Computed values

Task: estimate the RPBE//rev-vdW-DF2 result for the reaction Mo(CH2CHCH2)Cp(CO)2* + H* → MoCp(CO)2* + CH3CHCH2* on Mo(110) precovered with 11.4 H per nm² (periodic surface cell of 1.75 square nanometres) (remark: an adsorbed state may be short-lived; the path may rise further; only an estimate, as no saddle converged).
Answer: ΔE‡ from the separately adsorbed reactants 2.30 eV

Task: estimate the r2SCAN+rVV10//rev-vdW-DF2 result for the CHCHCHCHC* + O* → CCHCHCHC* + OH* step on the (10-11) surface of Ru (remark: the same calculation in rev-vdW-DF2 missed its lab check).
Answer: ΔE‡ from the separately adsorbed reactants 1.41 eV